Simulation summary

supported Pt_2 cluster on θ-TaN(0001) terminated by a complete NH layer at the next N positions, unreacted with the surface
functional: DFT-PBEsol
remark: the same calculation in r2SCAN+rVV10 missed its lab check; rests on an intact structure that is metastable against reacting with the surface; an idealized termination
energy change on going from the flat-lying to the heaped or upright form: -0.75 eV

cluster of 6 palladium atoms on a silanized, (101)-oriented α-cristobalite SiO2 substrate with 2.4 trimethylsilyloxy and 2.4 OH groups per square nanometre, unreacted with the surface
functional: rev-vdW-DF2
remark: the same calculation in r2SCAN+rVV10 missed its lab check; may include a change of the surface itself; an atom lies within the surface; the flat form may be barely stable, or a saddle; the flat form isn't level
energy change on going from the flat-lying to the heaped or upright form: -3.81 eV

supported W_6 cluster on bare hex-La2O3(0001), unreacted with the surface
functional: HSE06+D3(BJ)//r²SCAN+rVV10
remark: the same calculation in r2SCAN+rVV10 missed its lab check; rests on an intact structure that is metastable against reacting with the surface; the flat form isn't level
energy change on going from the flat-lying to the heaped or upright form: -0.31 eV

a 4-atom Ag cluster on bare rutile TiO2(110), unreacted with the surface
functional: HSE06+D3(BJ)//r²SCAN+rVV10
remark: the same calculation in r2SCAN+rVV10 missed its lab check; the program warned about an electronic state; depends on the slab's thickness
energy change on going from the flat-lying to the heaped or upright form: 0.09 eV

ZnO(10-10)-supported Sb_5 (clean surface, wurtzite phase), unreacted with the surface
functional: DFT-PBEsol
remark: the same calculation in r2SCAN+rVV10 missed its lab check; the flat form isn't level
energy change on going from the flat-lying to the heaped or upright form: -0.01 eV

supported Sn_6 cluster on 1L SnS2 (1T polytype), unreacted with the surface
functional: r²SCAN+rVV10
remark: this method missed its lab check
energy change on going from the flat-lying to the heaped or upright form: 0.07 eV

Pt_4/RuO2(110) (clean surface), unreacted with the surface
functional: RPBE
remark: the same calculation in r2SCAN+rVV10 missed its lab check; the slab's magnetism may be an artefact
energy change on going from the flat-lying to the heaped or upright form: -0.25 eV